DFT results

Compound	Symmetry	System	Functional	Remark	Result
Ni5Cu2Al7	Cmmm	-	r2SCAN	-	density of states within about 0.4 eV of the Fermi energy 0.305 states/eV per atom
Pb5Mg2Se2Te5	R3m	-	LDA	doubtful: it includes the strain energy of another functional's geometry	ΔE_f -0.4 eV per atom
Au4Ti	I4/m	-	PET-OMAD-S (machine-learned potential)	-	mean atomic volume 16 Å³ per atom
ZrLaN2	R-3m	-	PET-MAD-S 1.6 (machine-learned potential)	-	incompressibility 165 GPa
CoPt2Cu2	P-3m1	+1.2% uniaxial strain along [0001]	PBEsol	doubtful	magnetocrystalline anisotropy energy (MAE, easy axis positive) 0.023 meV/atom; MAE density (easy axis if positive) 0.285 MJ/m³
Mn6O	P-31m	-	HSE06	-	density of states within about 0.2 eV of the Fermi energy 0.632 states/eV per atom
SnAlBa2As	P21/m	-	ωB97X	-	calculated lowest direct bandgap 4.810 eV
RuFe2AlC	P4/mmm	spins parallel	N12	doubtful	mean atomic volume 11 Å³ per atom
CrIr3	Pm-3m	-	LDA	-	magnetic moment per atom 0.3 μ_B/atom
PbBaBr	R-3m	-	rev-vdW-DF2	-	minimum optical phonon frequency ω_min at the Γ point (imaginary modes negative) 51.69 cm⁻¹
AlRbSe2O8	P-3m1	-	r2SCAN	doubtful	directionally averaged hole effective mass (harmonic mean) 2.042 mₑ
Sn2Ga5	C2/m	-	r2SCAN	-	ΔE_f 0.2 eV per atom